Calculated properties

Crystal	Case	Method	Remark	Gibbs energy change under standard-state conditions at 25 °C [kJ mol⁻¹]
aqueous conversion of [Au(C2H7NO)2(H2O)]³⁺ (square planar, singlet, ligand bound by 1 alcohol OH and 2 amine N, protonated at alcohol O and coordinated alcohol O) to [Au(C2H7NO)2(H2O)2]³⁺ (square planar, singlet, ligand bound by 2 amine N, protonated at alcohol O ×2)	balanced by liquid water; ligand, in any protonation state: ethanolamine	ωB97M-V/SMD//B3LYP-D4 with 12 explicit outer waters and a learned potential's vibrations	not checked against measurements; unsure by about 10 kJ/mol	9.0
the aqueous conversion of [As(C4H2O6)(OH)3]²⁻ (octahedral, singlet, ligand bound by 2 alcohol O and 1 carboxyl O) to [AsO(C4H3O6)(OH)2]²⁻ (trigonal bipyramidal, singlet, ligand bound by 1 alcohol O and 1 carboxyl O, protonated at alcohol O)	balanced by liquid water; ligand, in any protonation state: L-tartrate	ωB97M-V/SMD//B3LYP-D4 with no outer waters	not checked against measurements	11.2
the aqueous conversion of [Ag(C3H2O4)2]³⁻ (linear, singlet, ligand bound by 2 carboxyl O) to [Ag(C3H2O4)2]³⁻ (seesaw, singlet, ligand bound by 4 carboxyl O)	ligand, in any protonation state: malonate	PBE0-D3(BJ)/SMD//B3LYP-D4 with no outer waters	not checked against measurements	7.9
aqueous conversion of [Sr(C2HO4)(H2O)6]⁺ (dodecahedral, singlet, ligand bound by 2 carboxyl O, protonated at carboxyl O) to [Sr(C2HO4)(H2O)5]⁺ (pentagonal bipyramidal, singlet, ligand bound by 2 carboxyl O, protonated at carboxyl O)	balanced by liquid water; ligand, in any protonation state: oxalate	r2SCAN-D4/SMD//B3LYP-D4 with no outer waters	not checked against measurements	12.1
aqueous conversion of [Sn(CH2N5)(CH3N5)(OH)] (distorted trigonal pyramidal, singlet, ligand bound by 2 ring N, protonated at ring N) to [Sn(CH2N5)(CH3N5)(OH)(H2O)] (seesaw, singlet, ligand bound by 2 ring N, protonated at ring N)	balanced by liquid water; ligand, in any protonation state: 5-aminotetrazolate	PBE0-D3(BJ)/SMD//B3LYP-D4 with no outer waters	not checked against measurements	30.3
aqueous conversion of [Bi(NH2OH)2(H2O)6]³⁺ (distorted dodecahedral, singlet, ligand bound by 2 O on N, protonated at amine N ×2) to [Bi(NH2OH)2(H2O)5]³⁺ (capped trigonal prismatic, singlet, ligand bound by 2 O on N, protonated at amine N ×2)	balanced by liquid water; ligand, in any protonation state: hydroxylamine	LC-ωPBE-D3(BJ)/SMD//B3LYP-D4 with no outer waters	not checked against measurements	-9.0
aqueous conversion of [Sn(NH2OH)(H2O)4]²⁺ (roughly square pyramidal, singlet, ligand bound by 1 O on N, protonated at amine N) to [Sn(NH2OH)(H2O)3]²⁺ (seesaw, singlet, ligand bound by 1 O on N, protonated at amine N)	balanced by liquid water; ligand, in any protonation state: hydroxylamine	LC-ωPBE-D3(BJ)/SMD//B3LYP-D4 with no outer waters	not checked against measurements	-4.1
aqueous conversion of [Au(C10H13N2O8)(OH)]³⁻ (linear, singlet, ligand bound by 1 carboxyl O, protonated at amine N) to [Au(C10H12N2O8)]³⁻ (linear, singlet, ligand bound by 2 carboxyl O)	balanced by liquid water; ligand, in any protonation state: ethylenediaminetetraacetate	PBE0-D3(BJ)/SMD//B3LYP-D4 with no outer waters	not checked against measurements	9.8
aqueous conversion of [Co(NO3)(OH)(H2O)4]⁺ (octahedral, singlet, ligand bound by 1 O) to [Co(NO3)(OH)(H2O)4]⁺ (octahedral, quintet, ligand bound by 1 O)	ligand, in any protonation state: nitrate	r2SCAN-D4/SMD//B3LYP-D4 with no outer waters	not checked against measurements; a closed shell was kept, though an open one is lower	3.0
aqueous conversion of [Cr(C6H6O7)(H2O)4]⁺ (octahedral, quartet, ligand bound by 1 alcohol O and 1 carboxyl O, protonated at carboxyl O ×2) to [Cr(C6H6O7)(H2O)3]⁺ (octahedral, quartet, ligand bound by 1 alcohol OH and 2 carboxyl O, protonated at carboxyl O and coordinated alcohol O)	balanced by liquid water; ligand, in any protonation state: citrate	ωB97M-V/SMD//B3LYP-D4 with 12 explicit outer waters and a learned potential's vibrations	not checked against measurements; unsure by about 10 kJ/mol	8.0
aqueous conversion of [ZnBr2(H2O)2] (tetrahedral, singlet) to [ZnBr2(H2O)4] (octahedral, singlet)	H₂O(l) used to balance the equation	PBE0-D3(BJ)/SMD//B3LYP-D4 with no outer waters	not checked against measurements	36.1
aqueous conversion of [Ag(C10H12N2O8)(H2O)]³⁻ (roughly trigonal bipyramidal, singlet, ligand bound by 2 amine N and 2 carboxyl O) to [Ag(C10H12N2O8)]³⁻ (trigonal prismatic, singlet, ligand bound by 2 amine N and 4 carboxyl O)	balanced by liquid water; ligand, in any protonation state: ethylenediaminetetraacetate	LC-ωPBE-D3(BJ)/SMD//B3LYP-D4 with no outer waters	not checked against measurements	-10.1
the aqueous conversion of [WO2(C3H3O4)2(H2O)] (distorted octahedral, singlet, ligand bound by 3 carboxyl O, protonated at carboxyl O ×2) to [WO2(C3H3O4)(C3H4O4)(OH)] (octahedral, singlet, ligand bound by 3 carboxyl O, protonated at carboxyl O ×3)	balanced by liquid water; ligand, in any protonation state: malonate	ωB97M-V/SMD//B3LYP-D4 with no outer waters	not checked against measurements	-10.5
aqueous conversion of [Co(C2H7NO)2(H2O)2]³⁺ (octahedral, singlet, ligand bound by 2 alcohol OH and 2 amine N, protonated at coordinated alcohol O ×2) to [Co(C2H7NO)2(H2O)4]³⁺ (octahedral, singlet, ligand bound by 2 amine N, protonated at alcohol O ×2)	balanced by liquid water; ligand, in any protonation state: ethanolamine	PBE0-D3(BJ)/SMD//B3LYP-D4 with no outer waters	not checked against measurements	35.2
the aqueous conversion of [Y(C3H2O4)(OH)(H2O)4] (pentagonal bipyramidal, singlet, ligand bound by 2 carboxyl O) to [Y(C3H2O4)(OH)(H2O)5] (dodecahedral, singlet, ligand bound by 2 carboxyl O)	balanced by liquid water; ligand, in any protonation state: malonate	ωB97M-V/SMD//B3LYP-D4 with no outer waters	not checked against measurements	14.4
aqueous conversion of [Bi(C2H3O2)2(H2O)5]⁺ (distorted dodecahedral, singlet, ligand bound by 3 carboxyl O) to [Bi(C2H3O2)2(H2O)4]⁺ (dodecahedral, singlet, ligand bound by 4 carboxyl O)	balanced by liquid water; ligand, in any protonation state: acetate	r2SCAN-D4/SMD//B3LYP-D4 with no outer waters	not checked against measurements	-11.2
the aqueous conversion of [Hf(C2H5O2)(OH)(H2O)6]²⁺ (dodecahedral, singlet, ligand bound by 1 alcohol O, protonated at alcohol O) to [Hf(C2H5O2)(OH)(H2O)5]²⁺ (pentagonal bipyramidal, singlet, ligand bound by 1 alcohol O, protonated at alcohol O)	balanced by liquid water; ligand, in any protonation state: ethylene glycol	PBE0-D3(BJ)/SMD//B3LYP-D4 with no outer waters	not checked against measurements	-14.0
the aqueous conversion of [Y(C3H3O4)(H2O)7]²⁺ (square antiprismatic, singlet, ligand bound by 1 carboxyl O, protonated at carboxyl O) to [Y(C3H3O4)(H2O)6]²⁺ (capped octahedral, singlet, ligand bound by 1 carboxyl O, protonated at carboxyl O)	balanced by liquid water; ligand, in any protonation state: malonate	PBE0-D3(BJ)/SMD//B3LYP-D4 with no outer waters	not checked against measurements	4.8